Calculated properties

compound, symmetry, system, functional, formation energy from the elements [eV atom⁻¹]
ordered Ta₀.₂₅Nb₀.₇₅B, Pm3̄m, -, MS-PBEl, -0.60
Ni₃Cu₂Al₃, P1̄, -, DFT (r2SCAN), -0.40
magnesium telluride, R3̄m, "2D sheet, 1 layer", rVV10, -0.71
Sc₂BiTe, R3̄m, -, DFT-LDA, -1.00